DFT results

According to a mean-field microkinetic model on optB88-vdW//rev-vdW-DF2 (worse than guessing on published processes), thermal atomic layer deposition of Mo on Mo(110) from MoI₄ and (CH₃)₃CNH₂, with MoI₄ dosed first (doses: 10 Pa for 2 s then 100 Pa for 10 s, with 5 s purges) (remark: this model missed its lab check; unlimited, CVD-like growth from an endless supply of gas) has a net Mo deposition per ALD cycle at 300 °C of 1.4 atoms/nm² and a net Mo deposition per ALD cycle at 400 °C of 62 atoms/nm².